Compound; Symmetry; Functional; Nearest neighbours (Nd–S) [Å]; Nearest neighbours (Nd–I) [Å]
NdSI; R-3m; r2SCAN+rVV10; 2.78; 3.34